Simulation summary

Mg₂RhAl₃ (space group R3̄m) was studied in SevenNet-l3i5 (machine-learned potential), where its bulk modulus equals 92 GPa.
Within GGA-PBEsol, ilmenite-type ZnSnO3 (space group R-3) (+1.5% biaxial strain in the (0001) plane) is found to have an energy relative to the unstrained cell of 5.513 meV/atom and a mean in-plane stress, positive in tension of 5.102 GPa.